First-principles data

Formula; Case; Method; Remark; Result
nitrided SiO2 on the (11-20) face of 4H-SiC; model's 6 Si atoms bonded to two C, one N and one O in the 4H-SiC in a stack; PBEsol on HSE06 geometries; "atoms' shifts narrowly missed their lab check; one small model of the interface; the frozen core made Si's shifts 12% too large in test molecules"; "mean initial-state Si 2p binding-energy shift (relative to the mean line inside the 4H-SiC) 0.54 eV; lowest initial-state Si 2p binding-energy shift (relative to the mean line inside the 4H-SiC) 0.36 eV; highest initial-state Si 2p binding-energy shift (relative to the mean line inside the 4H-SiC) 0.96 eV"
Si(001) with an overlayer of SiO2 (model 3); model's 26 Si atoms bonded to four O in the amorphous SiO2 in a stack; PBEsol on HSE06 geometries; "atoms' shifts narrowly missed their lab check; one small model of the interface; the frozen core made Si's shifts 12% too large in test molecules; includes this model's interface dipole"; "average initial-state Si 2p core-level shift relative to the mean binding energy inside the silicon 1.55 eV; minimum initial-state ΔBE(Si 2p) vs. mean line in the Si interior 1.06 eV; highest Si 2p core-level binding-energy shift without final-state effects, measured from the mean line inside the silicon 1.90 eV"